* WO₃ (tungsten trioxide) (Cmcm): HSE06 computed Eg^dir 2.83 eV, computed E_gap with SO coupling 2.62 eV [lab value: WO3 (P21/c): smallest direct gap 3.5 eV (direct optical gap, photoelectrochemical), band gap 2.7 eV]